Calculated properties

Formula & Case & Theory & Result \\
\hline
dimerized Si₀.₅Ge₀.₅(100) (2×1) with one Cl adsorbed on every dimer atom & recoil ejection of SiCl from the surface, COM kick to SiCl along the outward normal, E_recoil = 7.69 eV, 3 Si-Ge bonds to slab, group's Si at depth 2.03 Å from topmost atom, A_cell = 1.22 nm², T = 0 K, one run & r2SCAN molecular dynamics & force pulling the SiCl fragment back toward the surface at 125.2 fs 0.45 eV/Å; force pulling the SiCl fragment back toward the surface at 150.55 fs 0.33 eV/Å; force pulling the SiCl fragment back toward the surface at 179.85 fs 0.19 eV/Å \\
(100) silicon substrate, originally bare with buckled dimers in a p(2×2) pattern, that has taken up 0.8 × 10¹⁴ HCl/cm² & recoil ejection of SiCl from the surface, SiCl group with 3 Si–Si bonds to the solid and its Si at 1.94 Å below the outermost atom, launched as a whole with 9.184 eV along the outward normal, 1.18 nm² surface cell, T = 0 K, single trajectory & r2SCAN molecular dynamics & force pulling the SiCl fragment back toward the surface at 126.62 fs 0.63 eV/Å; force pulling the SiCl fragment back toward the surface at 170.62 fs 0.44 eV/Å; force pulling the SiCl fragment back toward the surface at 234.42 fs 0.26 eV/Å \\